DFT results

Formula  Space group  System  Functional  Remark  Result
orthorhombic ordered Cd0.8Hg0.2S0.8Te0.2  Imm2  +2% (001) biaxial strain, out-of-plane dimension fixed  Stillinger-Weber (force field)  -  elastic strain energy 8.276 meV per atom; average in-plane stress (tensile positive) 2.400 GPa
cubic Ba4O3  P-43m  under biaxial strain of +1.2% in the (111) plane  DFT (LDA)  -  elastic strain energy 1.213 meV per atom; average in-plane stress (tensile positive) 0.620 GPa
triclinic ordered BaGaTa0.5Nb0.5O5  P-1  under biaxial strain of -1.2% in the (001) plane  DFT (r2SCAN)  -  elastic strain energy 1.911 meV per atom; average in-plane stress (tensile positive) -1.809 GPa
reidite-type HfSiO4  -  under biaxial strain of +1.2% in the (110) plane  DFT (r2SCAN)  -  elastic strain energy 3.939 meV per atom; average in-plane stress (tensile positive) 5.334 GPa
tetragonal BSi2P  I-42d  +2.4% [100] uniaxial strain, lateral dimensions fixed  DFT-PBEsol  -  elastic strain energy 5.620 meV per atom; σ (uniaxial, tension positive) 5.215 GPa
Ti5MoCo4  P4/mmm  +1.5% biaxial strain in the (110) plane, other dimensions held  MACE-MPA-0 (machine-learned potential)  -  elastic strain energy 6.427 meV per atom; average in-plane stress (tensile positive) 4.818 GPa
rhombohedral Zn3Ga2Se6  R3  under uniaxial strain of -1% in the [0001] direction  DFT (LDA)  -  elastic strain energy 0.844 meV per atom; σ (uniaxial, tension positive) -1.079 GPa
orthorhombic Ti4N3  Cmmm  under uniaxial strain of -1.5% in the [010] direction  MACE-MPA-0 (machine-learned potential)  -  elastic strain energy 2.348 meV per atom; σ (uniaxial, tension positive) -4.639 GPa
cubic BAs  F-43m  strained +3.6% in shear between [110] and [001]  BEEF-vdW  -  elastic strain energy 8.159 meV per atom; shear stress 5.163 GPa
Mg4STe3  Cm  +2% biaxial strain in the (001) plane, other dimensions held  rMS-RPBEl  -  elastic strain energy 6.355 meV per atom; average in-plane stress (tensile positive) 1.565 GPa
hexagonal Y2O3  P-3m1  strained +1.8% in shear between [0001] and [11-20]  r²SCAN+D3(BJ)  -  elastic strain energy 1.247 meV per atom; shear stress 1.656 GPa
orthorhombic ordered Sc0.75In0.25N  Pmmm  under biaxial strain of +2.4% in the (010) plane  DFT (r2SCAN)  -  elastic strain energy 14.94 meV per atom; average in-plane stress (tensile positive) 8.279 GPa
SiGe  P-3m1  +0.75% biaxial strain in the (0001) plane  WC  -  elastic strain energy 1.372 meV per atom; average in-plane stress (tensile positive) 1.389 GPa
CaV2O6  C2/m  +1% uniaxial strain along [001], other dimensions held  vdW-DF2  -  elastic strain energy 0.198 meV per atom; σ (uniaxial, tension positive) 0.897 GPa
trigonal ordered Cd0.75Zn0.25S0.125Se0.875  P3m1  under biaxial strain of +4.5% in the (0001) plane  MACE-MPA-0 (machine-learned potential)  -  elastic strain energy 26.32 meV per atom; average in-plane stress (tensile positive) 3.180 GPa
Zn2SnSiN4  I-4  +1% biaxial strain in the (001) plane  DFT-PBEsol  -  elastic strain energy 1.518 meV per atom; average in-plane stress (tensile positive) 2.056 GPa
tetragonal MgLi2SiTe4  I-42m  under uniaxial strain of -2% in the [100] direction  DFT-PBEsol  -  elastic strain energy 0.701 meV per atom; σ (uniaxial, tension positive) -0.368 GPa
MgBi2O6  P42/mnm  +1% uniaxial strain along [001]  optB88-vdW  -  elastic strain energy 0.827 meV per atom; σ (uniaxial, tension positive) 1.921 GPa
Ga2Al2PAs3  Fmm2  -1.5% biaxial strain in the (001) plane  DFT (r2SCAN)  -  elastic strain energy 4.105 meV per atom; average in-plane stress (tensile positive) -2.012 GPa
InAl4Sb5  I-4m2  -2.4% biaxial strain in the (001) plane, other dimensions held  DFT (LDA)  -  elastic strain energy 13.73 meV per atom; average in-plane stress (tensile positive) -3.293 GPa
Sn3GeSi  R3m  +5.4% shear strain between [1-100] and [0001]  DFT (LDA)  -  elastic strain energy 6.917 meV per atom; shear stress 1.406 GPa
stannite Cu2ZnGeSe4  I-42m  -1.2% uniaxial strain along [100]  DFT (LDA)  -  elastic strain energy 0.491 meV per atom; σ (uniaxial, tension positive) -0.621 GPa
tetragonal MgMnNi4Au2N2  I4/mmm  -3% (100) biaxial strain, out-of-plane dimension fixed  hybrid DFT (HSE06)  not the ground state; doubtful  elastic strain energy 27.43 meV per atom; average in-plane stress (tensile positive) -13.16 GPa
cubic TiMnRhGe  F-43m  under biaxial strain of -0.8% in the (001) plane  LAK  -  elastic strain energy 2.184 meV per atom; average in-plane stress (tensile positive) -3.093 GPa
orthorhombic RbSc2Cl7  Cmmm  +3% (001) biaxial strain, out-of-plane dimension fixed  r²SCAN+D3(BJ)  -  elastic strain energy 14.68 meV per atom; average in-plane stress (tensile positive) 2.787 GPa
hexagonal Zr3Ti3Ge2As  P-62m  +2% (0001) biaxial strain, out-of-plane dimension fixed  PET-MAD-S 1.6 (machine-learned potential)  -  elastic strain energy 11.93 meV per atom; average in-plane stress (tensile positive) 5.111 GPa
monoclinic ordered GaTe0.75Se0.25  Pm  strained +4.5% in shear between [100] and [010]  DFT (LDA)  -  elastic strain energy 5.530 meV per atom; shear stress 1.415 GPa
cubic YNiSb  F-43m  -3.6% (001) biaxial strain, out-of-plane dimension fixed  DFT-PBEsol  -  elastic strain energy 48.14 meV per atom; average in-plane stress (tensile positive) -11.30 GPa
monoclinic ordered Pb2CdS1.5Se1.5  C2/m  under uniaxial strain of +1.5% in the [010] direction  DFT (r2SCAN)  -  elastic strain energy 1.231 meV per atom; σ (uniaxial, tension positive) 1.012 GPa
tetragonal Mg4CuGa  I422  under biaxial strain of +1.5% in the (100) plane  DFT (r2SCAN)  doubtful  elastic strain energy 1.172 meV per atom
tetragonal Hf2WPd  P4/mmm  +4.5% [110] uniaxial strain, lateral dimensions fixed  PET-OMat-S (machine-learned potential)  -  elastic strain energy 25.71 meV per atom; σ (uniaxial, tension positive) 9.563 GPa
trigonal Ga3Al3P2Sb4  P3m1  under uniaxial strain of -1.5% in the [11-20] direction  PET-OMat-S (machine-learned potential)  -  elastic strain energy 1.627 meV per atom; σ (uniaxial, tension positive) -1.257 GPa